Calculated properties

Calculations on a (010) slab of monoclinic Cd₂Ba₃Sb₄ (C2/m) (d_slab = 9.9 Å) with TPSS (remark: doubtful: it includes the strain energy of another functional's geometry) yield a surface formation energy of 0.55 J/m^2.